First-principles data

crystal & space group & case & method & result \\
\hline
Li2 Ru1 Sb2 & Cmcm & (010) face, film 7.0 angstroms in thickness & LDA & specific surface energy 0.25 J/m^2 \\
Mo2 Se3 Te1 & Cm & 2D slab, 2-layer slab & PBE+D3(BJ) & mean distance to the closest neighbouring atom 2.558 Å; thickness between the outermost atoms 10.09 Å; mean layer spacing 6.532 Å \\